Simulation summary

Within r²SCAN+rVV10 with HSE06 band edges, substitutional zirconium on the actinium site in hexagonal actinium chloride (space group P6<sub>3</sub>/m) is found to have a unpaired electrons (charge +1) of 0.00, a unpaired electrons (charge 0) of 1, a unpaired electrons (charge -1) of 2 and a unpaired electrons (charge -2) of 3.
A missing calcium atom in hexagonal CaAs (space group P-62m) (3g site at (0.65, 0, 0.5)) was studied in r²SCAN+rVV10 with HSE06 band edges (remark: further charges may be stable), where its unpaired electrons (charge -1) equals 1.
Within r²SCAN with HSE06 band edges, substitutional nitrogen on the oxygen site in orthorhombic BaTe<sub>2</sub>O<sub>6</sub> (space group Cmcm) (on the 4c site with fractional coordinates (0, 0.95, 0.25)) is found to have a unpaired electrons (charge +3) of 0.00, a unpaired electrons (charge +1) of 0.00, a unpaired electrons (charge 0) of 1 and a unpaired electrons (charge -1) of 0.00.
Within r²SCAN with HSE06 band edges, a vanadium-on-scandium antisite in zircon-type scandium vanadate (remark: further charges may be stable) is found to have a unpaired electrons (charge +2) of 0.00, a unpaired electrons (charge +1) of 1 and a unpaired electrons (charge 0) of 2.
Within r²SCAN+rVV10 with HSE06 band edges, a copper interstitial in orthorhombic palladium iodate (space group Pbca) is found to have a unpaired electrons (charge +2) of 1, a unpaired electrons (charge +1) of 0.00 and a unpaired electrons (charge 0) of 1.
Substitutional carbon on the nitrogen site in orthorhombic Zn<sub>2</sub>AlO<sub>2</sub>N (space group Cmc2<sub>1</sub>) was studied in r²SCAN with HSE06 band edges (remark: further charges may be stable), where its unpaired electrons (charge +1) equals 2, its unpaired electrons (charge 0) equals 1 and its unpaired electrons (charge -1) equals 0.00.
Within r²SCAN+rVV10 with HSE06 band edges, substitutional tin on the indium site in tetragonal AgInGeTe<sub>4</sub> (space group I-4) is found to have a unpaired electrons (charge +1) of 0.00, a unpaired electrons (charge 0) of 1 and a unpaired electrons (charge -1) of 0.00.
Substitutional nitrogen on the oxygen site in orthorhombic barium hydroxybromide (space group Pnma) was studied in r²SCAN with HSE06 band edges, where its unpaired electrons (charge +2) equals 1, its unpaired electrons (charge +1) equals 0.00, its unpaired electrons (charge 0) equals 1 and its unpaired electrons (charge -1) equals 0.00.